DFT results

Compound; Space group; System; Method; Remark; Result
rhombohedral Li4CdP2; No. 166; -; r2SCAN meta-GGA; -; "theoretical density 2.525 g/cm3; average distance from each atom to its closest neighbor 2.484 angstrom; lattice parameter a 4.353 angstrom; cell length c 24.30 angstrom; mean distance d_avg of the 2 nearest atoms from the Cd site 2.400 angstrom"
tetragonal Hf2Ir2Co2InZn; No. 115; -; PET-OMat-S (machine-learned potential); -; ΔE_f -0.5 eV per atom
orthorhombic Nb5VRhNi; No. 25; -; HSE06 hybrid DFT; -; theoretical bandgap energy 0.0 eV
monoclinic RhMn3Ag2; No. 6; -; HSE06 hybrid DFT; -; magnetization M 0.7 μ_B/atom
Ta15Co; Cmmm; -; SevenNet-0 (machine-learned potential); -; average volume per atom 18 Å3/atom
tetragonal Cr5B3; No. 140; (001)-plane biaxial strain: +1.5%; r2SCAN meta-GGA; -; "density of states within about 0.4 eV of the Fermi energy 0.764 states/eV per atom; strain energy per atom 7.951 meV atom⁻¹; mean in-plane stress σ_∥ (positive = tensile) 9.208 GPa"
L12 TiPd3; No. 221; (111)-plane biaxial strain: +2.4%; MEAM (force field); without LO-TO splitting; top zone-centre optical mode 266 cm⁻¹
ZrSn2O6; P-31m; -; r²SCAN-L; -; CBM effective mass 0.40 m_e
CrV3P4; Pm; -; HSEsol; -; theoretical bandgap energy 0.0 eV
trigonal ordered Hf0.5Ti2.5C2; No. 156; -; r²SCAN+D3(BJ)-ATM; -; average volume per atom 13 Å3/atom
MoCr3; Cmcm; -; MACE-MPA-0 (machine-learned potential); -; lowest ω_opt(Γ) (< 0 if imaginary) 151.7 cm⁻¹
tetragonal FeAu4PdSb; No. 123; -; DFT-LDA; not the ground state; magnetization M 0.0 μ_B/atom